Task: estimate the DFT-PBEsol result for cuspidine-type Ga2La4O9.
Answer: mass density 5.79 g/cc and formation energy ΔEcp relative to the most competing phases 0 meV/atom

Task: estimate the r2SCAN+D4 result for trigonal Tm3N2 (P-3m1, No. 164).
Answer: mass density 10.51 g/cc, formation energy ΔEcp relative to the most competing phases 48 meV/atom and N(EF) 0.28 per eV per atom

Task: estimate the DFT-r2SCAN result for monoclinic RhU2Ge2 (C2/m, No. 12).
Answer: B0 94 GPa

Q: What does DFT-r2SCAN give for the (120) surface of Ba2AlGe2 (Ibam)?
A: The electron work function is 2.27 eV.

Experiment gives P4S4 (phase not stated) a formation enthalpy of -170.5 kJ/mol (298 K).
Q: What does r2SCAN+rVV10 give for monoclinic P4S4 (tetraphosphorus tetrasulfide) (P2_1/c, No. 14)?
A: The formation energy from the elements is -0.16 eV/atom.

Q: What does DFT-r2SCAN give for orthorhombic TiY2N (Immm, No. 71)?
A: The formation energy from the elements is -0.95 eV/atom.

Task: estimate the HSE06 without dispersion (on r2SCAN+rVV10's structures) result for orthorhombic Bi3RhMn (Cmmm, No. 65) (scheme: MBD-FI, parts: layers).
Answer: HSE06 exfoliation energy without dispersion correction 9.5 meV/Å²

Q: What does DFT-r2SCAN give for orthorhombic Zr5Hf3N2 (Ibam, No. 72)?
A: The B0 is 129 GPa.

Task: estimate the HSE06, as a correction to r2SCAN+rVV10 result for the (110) facet of tetragonal CdSiP2 (cadmium silicon phosphide) (I-42d, No. 122).
Answer: HSE06 ionisation potential (IP) 5.81 eV and HSE06 electron affinity of the most stable surface 3.83 eV

Task: estimate the DFT-r2SCAN result for rhombohedral PbHgPd3Se2 (R-3m, No. 166).
Answer: average volume per atom 21.2 Å³ per atom

Task: estimate the DFT-r2SCAN result for the (100) surface of Hf2ZrN (C2/c).
Answer: electron work function 3.66 eV

Task: estimate the DFT-HSE06 result for tetragonal Al3AgAs2Te2 (P-4m2, No. 115).
Answer: calculated minimum direct band gap 1.66 eV and calculated fundamental gap including spin–orbit effects 1.50 eV

Q: What does DFT-r2SCAN give for orthorhombic CoFeZr (Imma, No. 74)?
A: The mass density is 7.89 g/cc, the formation energy ΔEcp relative to the most competing phases is 47 meV/atom, the cohesive energy per atom is 5.24 eV/atom and the N(EF) is 0.73 per eV per atom.

Task: estimate the DFT-HSE06 result for triclinic C6H4O4N2 (P-1, No. 2).
Answer: calculated band gap 3.47 eV

Q: What does DFT-r2SCAN give for a neutral missing O atom in orthorhombic AlY3O6 (Cmc2_1, No. 36)?
A: The net moment change per monovacancy (ΔM_vac) is 0.00 μB.

Q: What does r2SCAN+rVV10 give for rhombohedral GaCdSbTe (R3m, No. 160)?
A: The modulus of rigidity (G) is 23 GPa and the Young's modulus is 58 GPa.

Q: What does DFT-r2SCAN give for tetragonal Zr2ScSb (I-4, No. 82) (remark: the magnetic order is undecided)?
A: The largest atom-resolved magnetic moment is 0.21 μB, the magnetic polarization J is 0.07 T, the modulus of the electron spin polarization P(EF) is 28 % and the magnetic energy difference ΔE = E_other − EFM (lowest-energy other order) is 1 meV per magnetic atom.

In the lab, Y3Al5O12 (Ia-3d) shows an optical gap of 6.4 eV (garnet, single crystal).
Task: estimate the DFT-r2SCAN result for YAG (YAG).
Answer: calculated band gap 5.10 eV

Q: What does DFT-r2SCAN give for tetragonal V5GeSi2 (I4/mcm, No. 140)?
A: The elongation ratio of the Wulff shape is 1.03, the equilibrium crystal shape (ECS) flatness is 1, the average surface energy of the equilibrium crystal shape is 2.40 J/m^2, the formation energy of a 5 nm nanoparticle is -0.286 eV/atom and the sphericity of the equilibrium crystal shape is 0.97.

Q: What does DFT-r2SCAN give for monoclinic Ti2CoSe4 (C2/m, No. 12)?
A: The calculated band gap is 0.00 eV.

Task: estimate the DFT-HSE06 result for scheelite-type potassium perrhenate.
Answer: calculated band gap 5.60 eV

Task: estimate the r2SCAN+rVV10 result for the (122) facet of orthorhombic ZnMgSe2 (Pmn2_1, No. 31).
Answer: surface formation energy 0.59 J/m^2

Q: What does DFT-HSE06 give for Ca2CrNbO6 (P21/c)?
A: The calculated band gap is 3.64 eV.

Q: What does DFT-r2SCAN give for a dilute In solute in Ti3SiN (Cmcm)?
A: The indium heat of solution is 0.05 eV, the solution energy of In referenced to its chemical potential at saturation is 0.61 eV and the volume change per In solute atom is 8.6 Å^3.